Computed values

Within PBEsol, Nb₂AlSb₃ (P-4m2, no. 115) is found to have a density of states within about 0.2 eV of the Fermi level of 0.242 states/eV per atom, a shear modulus (Hill average) of 85.64 GPa, a Young's modulus (Hill average) of 209.6 GPa, an elastic constant C11 of 213.8 GPa, an elastic constant C12 of 92.75 GPa and an elastic constant C13 of 63.61 GPa.
Within rVV10, Sb₄Se₄TeS (P2/m, no. 10) ((001)-plane biaxial strain: -0.5%) is found to have a volume of 28.5 Å³ per atom.